Simulation summary

1. Mg2Fe3Si3N8 (P1, No. 1): r2SCAN meta-GGA mass density 3.97 g/cm³, decomposition energy (negative if stable) 71 meV atom⁻¹, cohesive energy Ec 5.21 eV per atom, DOS at the Fermi level 0.33 per eV per atom
2. ScGeS3 (P-31m, No. 162): r2SCAN+rVV10 mass density 3.23 g/cm³, decomposition energy (negative if stable) 56 meV atom⁻¹, cohesive energy Ec 4.73 eV per atom
3. BeGeS2Cl2 (I-42d, No. 122): r2SCAN meta-GGA mass density 2.48 g/cm³, decomposition energy (negative if stable) 6 meV atom⁻¹, cohesive energy Ec 3.72 eV per atom
4. ordered Sb2Te0.5Se2.5 (R3m, No. 160): r2SCAN+rVV10 mass density 5.96 g/cm³, decomposition energy (negative if stable) 16 meV atom⁻¹, cohesive energy Ec 2.97 eV per atom
5. chalcopyrite CuBS2: r2SCAN meta-GGA mass density 4.09 g/cm³, decomposition energy (negative if stable) -15 meV atom⁻¹, cohesive energy Ec 4.43 eV per atom
6. Sc3V5N (P4/mmm): r2SCAN meta-GGA mass density 4.80 g/cm³, decomposition energy (negative if stable) 83 meV atom⁻¹, cohesive energy Ec 4.88 eV per atom, DOS at the Fermi level 0.82 per eV per atom
7. Cu2ZnP8 (P2_1/c, No. 14): r2SCAN meta-GGA mass density 3.90 g/cm³, decomposition energy (negative if stable) 49 meV atom⁻¹, cohesive energy Ec 3.46 eV per atom
8. Sn2SbS2I3 (Cmc2_1, No. 36): r2SCAN+rVV10 mass density 5.17 g/cm³, decomposition energy (negative if stable) 55 meV atom⁻¹, cohesive energy Ec 2.95 eV per atom; vs experiment: Sn2SbS2I3 (orthorhombic, Cmcm): density = 5.44 g/cm³ (calculated from X-ray cell)
9. B3AsSe2 (R3m, No. 160): r2SCAN+rVV10 mass density 4.74 g/cm³, decomposition energy (negative if stable) 55 meV atom⁻¹, cohesive energy Ec 4.71 eV per atom
10. Bi2Mo3Te3 (C2/m, No. 12): r2SCAN+rVV10 mass density 7.86 g/cm³, decomposition energy (negative if stable) 21 meV atom⁻¹, cohesive energy Ec 4.00 eV per atom
11. PdBe4Al (F-43m, No. 216): r2SCAN meta-GGA mass density 4.75 g/cm³, decomposition energy (negative if stable) -44 meV atom⁻¹, cohesive energy Ec 4.19 eV per atom, DOS at the Fermi level 0.17 per eV per atom
12. GaBO3 (P2_1, No. 4): r2SCAN meta-GGA mass density 4.17 g/cm³, decomposition energy (negative if stable) 90 meV atom⁻¹, cohesive energy Ec 5.76 eV per atom
13. Fe4RuSi5 (R-3m, No. 166): GGA-PBEsol mass density 7.22 g/cm³, decomposition energy (negative if stable) 37 meV atom⁻¹, DOS at the Fermi level 0.14 per eV per atom
14. ZnIn2GeN4 (I-4, No. 82): r2SCAN+rVV10 mass density 6.66 g/cm³, decomposition energy (negative if stable) 33 meV atom⁻¹, cohesive energy Ec 4.02 eV per atom
15. SrZnOS (P6_3mc, No. 186): r2SCAN meta-GGA mass density 4.35 g/cm³, decomposition energy (negative if stable) -3 meV atom⁻¹, cohesive energy Ec 4.32 eV per atom
16. Cu3ScIn2O6 (P63/mcm): r2SCAN+U mass density 5.79 g/cm³, decomposition energy (negative if stable) 28 meV atom⁻¹
17. SeO2 (Ama2, No. 40): r2SCAN+rVV10 mass density 4.42 g/cm³, cohesive energy Ec 3.55 eV per atom; vs experiment: SeO2 (selenolite, tetragonal, P42/mbc): density = 4.161 g/cm³ (299 K, X-ray diffraction)
18. SiP3H (R3): r2SCAN meta-GGA mass density 2.29 g/cm³, decomposition energy (negative if stable) 122 meV atom⁻¹, cohesive energy Ec 3.42 eV per atom
19. HgZn10Tl (I4_1/amd, No. 141): GGA-PBEsol mass density 8.93 g/cm³, decomposition energy (negative if stable) 36 meV atom⁻¹, DOS at the Fermi level 0.24 per eV per atom
20. CaTiO3 (R-3, No. 148): r2SCAN meta-GGA mass density 3.74 g/cm³, decomposition energy (negative if stable) 48 meV atom⁻¹, cohesive energy Ec 6.45 eV per atom; vs experiment: CaTiO3 (perovskite, Pnma): density = 4 g/cm³ (approximate)
21. CuPtTe2 (P-3m1): r2SCAN meta-GGA mass density 10.08 g/cm³, cohesive energy Ec 3.66 eV per atom, DOS at the Fermi level 0.446 per eV per atom
22. TlO (R-3m, No. 166): r2SCAN meta-GGA mass density 11.01 g/cm³, decomposition energy (negative if stable) 39 meV atom⁻¹, cohesive energy Ec 3.17 eV per atom
23. YGe2 (Cmcm, No. 63): r2SCAN meta-GGA mass density 6.03 g/cm³, decomposition energy (negative if stable) 33 meV atom⁻¹, cohesive energy Ec 4.61 eV per atom, DOS at the Fermi level 0.43 per eV per atom
24. NaSnS2 (Fd-3m, No. 227): r2SCAN+rVV10 mass density 3.98 g/cm³, decomposition energy (negative if stable) 98 meV atom⁻¹, cohesive energy Ec 3.50 eV per atom, DOS at the Fermi level 0.56 per eV per atom